DFT results

DFT-PBEsol run on hexagonal ZrN (zirconium mononitride) (No. 187) finished: enthalpy of formation = -1.57 eV per atom; vs observed: ZrN (Fm-3m): formation enthalpy = -87 kcal/mol (298 K)